First-principles data

- amorphous SiO2 with 4.1 OH per nm², reaction Mo(CO)6 → Mo(CO)5* + CO at a full inhibitor layer of CF3COOH (bound by CF3COOH + OH* → C2O2F3* + H2O; 3.4 per nm²), less one molecule per cell,, 1.45 nm² cell, gas at 10 Pa: transition-state theory on rev-vdW-DF2//r2SCAN+rVV10 (remark: not checked against measurements; one patch of a glass that a learned potential made; the slab has a lower form; with estimated vibrations) log10 of the net rate per site in s⁻¹, ignoring competing reactions (150 °C) -12.7, log10 of the net rate per site in s⁻¹, ignoring competing reactions (250 °C) -10.3, log10 of the net rate per site in s⁻¹, ignoring competing reactions (350 °C) -8.7
- amorphous Si3N4 with surface densities of 4.3 NH2 and 4.3 NH per nm², reaction N-H* + Ru(EtCp)2 → N-Ru(EtCp)* + EtCpH (Ru(EtCp)2 = bis(ethylcyclopentadienyl)ruthenium) at a full inhibitor layer of butanal (bound by butanal → C4H8O*; 0.9 per nm²), lateral cell area 1.16 nm², under 10 Pa of gas: transition-state theory on HSE06-D3(BJ)//r2SCAN+rVV10 (remark: not checked against measurements; its edge-sharing tetrahedra may be unusually reactive; one patch of a glass that a learned potential made; the slab has a lower form; with estimated vibrations) log10 of the net rate per site in s⁻¹, ignoring competing reactions (150 °C) -19.6, log10 of the net rate per site in s⁻¹, ignoring competing reactions (250 °C) -16.1, log10 of the net rate per site in s⁻¹, ignoring competing reactions (350 °C) -13.7